First-principles data

1. monoclinic SnCu2Ca2 (C2/c): r²SCAN theoretical band gap E_g 0.00 eV
2. C12H11BrN2O2S (P-1): r2SCAN+rVV10 mean Bader effective charge Q_B of C 0.21 e, mean Bader effective charge Q_B of H 0.26 e, mean Bader effective charge Q_B of O -1.23 e, mean Bader effective charge Q_B of N -1.35 e, mean Bader effective charge Q_B of S 0.46 e, mean Bader effective charge Q_B of Br -0.73 e
3. rhombohedral Mn3C2 (R-3c): r²SCAN worst-axis ρ_0λ 25.1 ×10⁻¹⁶ Ω m², transport spin polarization 18 %
4. VNi12Ge3 (P4/mmm): r²SCAN average Bader volume of V 9.0 Å^3, average Bader volume of Ni 10.8 Å^3, average Bader volume of Ge 12.4 Å^3
5. Ca2Ag3Cl8 (C2/m): r2SCAN+rVV10 shifted to the HSE06 gap index of refraction for b-polarized light (589 nm) 1.26, RI at 589 nm (18° from the c axis) 1.57, n(589 nm) at 14° from the a axis 1.90
6. monoclinic VSr2F6 (P21/c): r2SCAN+U paramagnetic Curie–Weiss temperature 0.12 K
7. triclinic Ti18Mn3BaO38 (P-1): r2SCAN+U G-modulus 84.1 GPa, tensile modulus 218 GPa, ν 0.30, density ρ 4.46 g/cm3, inverse volume compressibility 177 GPa, A_U 0.11
8. monoclinic CrSbS3 (P21/m): r2SCAN+rVV10 pressure coefficient of the band gap dE_g/dP -69.4 meV/GPa, theoretical volume deformation potential of the band gap a_V 2.32 eV, theoretical direct-gap volume deformation potential a_V 1.37 eV, volume scaling exponent of the magnetic moment 0.16, inverse volume compressibility 33.5 GPa
9. orthorhombic La2TeS2 (Immm): r2SCAN + SOC spin splitting of the valence band 0.00 meV, linear spin-splitting coefficient for holes 0.00 eV Å, CB spin splitting 0.00 meV, conduction-band spin-splitting coefficient α 0.00 eV Å
10. tetragonal Ir5Hf3B2 (P4/mbm): r²SCAN reflectance at a wavelength of 450 nm 50 %, reflectance at a wavelength of 550 nm 45 %, reflectance at a wavelength of 633 nm 50 %, reflectance at a wavelength of 650 nm 52 %
11. ScAl2Sn (I4/mmm): r²SCAN imaginary part of the interband dielectric function at 3 eV 20, imaginary part of the interband dielectric function at 5 eV 8.5
12. tetragonal Sr11Ge4N6 (P4/nbm): r²SCAN G-modulus 32.8 GPa, tensile modulus 79.8 GPa, ν 0.22, density ρ 4.48 g/cm3, inverse volume compressibility 46.7 GPa, A_U 0.15
13. ScHfZr4Si4 (P4/m): r²SCAN V_zz at the Sc nucleus 1.19 ×10²¹ V/m², (V_xx − V_yy)/V_zz at the Sc site 0.00, abs(C_Q) for Sc 6.35 MHz, highest nuclear quadrupole resonance frequency of scandium 1.36 MHz, V_zz at the Hf nucleus 4.84 ×10²¹ V/m², (V_xx − V_yy)/V_zz at the Hf site 0.00
14. monoclinic Tl2ThPo3 (C2/m): r2SCAN+rVV10 mean Bader effective charge Q_B of Th 1.89 e, mean Bader effective charge Q_B of Tl 0.40 e, mean Bader effective charge Q_B of Po -0.90 e
15. cubic LuKCs2F6 (Fm-3m): r²SCAN formation enthalpy -3.59 eV/atom
16. monoclinic Mn5S8 (C2/m): r²SCAN plasma energy 2.08 eV, RMS Fermi velocity 2.89 ×10⁵ m/s, product of electrical resistivity ρ and carrier mean free path λ 34.7 ×10⁻¹⁶ Ω m², ħω_p,min 1.64 eV, ω_p,max 2.48 eV, ρλ product along the best axis 26.3 ×10⁻¹⁶ Ω m²
17. LaZn2Sn2 (Cmcm): r²SCAN perceptual lightness L* 83, a* (CIELAB colour) -3, CIELAB yellow-blue coordinate b* 2, chroma C* 3
18. Sc3MnIn3Ge2 (P-62m): r²SCAN V/N 20.1 Å³ per atom
19. Ra2ScNbO6 (Fm-3m): r2SCAN shifted to the HSE06 gap refractive index n (λ → ∞) 2.13, clamped-ion dielectric permittivity ε(∞) 4.56, n(589 nm) 2.19, constringence 28, lowest photon energy with direct absorption coefficient α_dir ≥ 1 μm⁻¹ 4.36 eV, theoretical absorption edge offset above E_g 0.11 eV
20. rhombohedral Cd4HgPo5 (R3m): r2SCAN+rVV10 nearest-neighbour Cd–Po distance 2.90 angstrom, nearest-neighbour Hg–Po distance 2.91 angstrom
21. Mg2IrIn (P63/mmc): r²SCAN wavelength at the reflectance minimum 700 nm, reflectivity at the dip wavelength 49 %
22. Mg6Sb2PN (Fm-3m): r²SCAN V_zz at the Mg nucleus -3.85 ×10²¹ V/m², (V_xx − V_yy)/V_zz at the Mg site 0.00, abs(C_Q) for Mg 18.5 MHz, highest nuclear quadrupole resonance frequency of magnesium 5.55 MHz, V_zz at the Sb nucleus 0.00 ×10²¹ V/m², V_zz at the P nucleus 0.00 ×10²¹ V/m²
23. orthorhombic ZnTbCsS3 (Cmcm): r2SCAN+rVV10 shifted to the HSE06 gap n (E ∥ a, λ = 589 nm) 2.29, index of refraction for b-polarized light (589 nm) 2.18, refractive index along the c axis at 589 nm 2.30
24. triclinic IrCo2Br8 (P-1): r2SCAN+U+rVV10 spontaneous magnetization 0.041 T, DOS spin polarization at E_F -68 %
25. triclinic Ga2InMg8 (P-1): r²SCAN abs(C_Q) for Ga 8.28 MHz, highest nuclear quadrupole resonance frequency of gallium 4.19 MHz
26. Cu2Pd3O8 (C2/m): r²SCAN magnetic moment per atom 0.00 μ_B/atom
27. hexagonal Ga2In3NiY3 (P-62m): r²SCAN ε′(633 nm) -0.40, imaginary permittivity ε″ at 633 nm 25
28. tetragonal Pt2YGeSi (P4/nmm): r²SCAN reflectance at a wavelength of 450 nm 39 %, reflectance at a wavelength of 550 nm 41 %, reflectance at a wavelength of 633 nm 46 %, reflectance at a wavelength of 650 nm 48 %
29. hexagonal Mn3Ti2Ge (P63/mmc): r²SCAN G-modulus 92.2 GPa, tensile modulus 209 GPa, ν 0.13, density ρ 6.51 g/cm3, inverse volume compressibility 95.3 GPa, A_U 0.05
30. trigonal In2Mg2SrBa (P-3m1): r²SCAN Ba 5d partial density of states at the Fermi level per eV per Ba atom 0.60, Sr 4d partial density of states at the Fermi level per eV per Sr atom 0.42, In 5s partial density of states at the Fermi level per eV per In atom 0.017, In 5p partial density of states at the Fermi level per eV per In atom 0.71
31. TiVRu2 (Fm-3m): r²SCAN G-modulus 106 GPa, tensile modulus 276 GPa, ν 0.31, density ρ 9.00 g/cm3, inverse volume compressibility 240 GPa, A_U 0.06
32. monoclinic Co4Gd2Ba2O11 (P2/m): r2SCAN+U C46 -0.3 GPa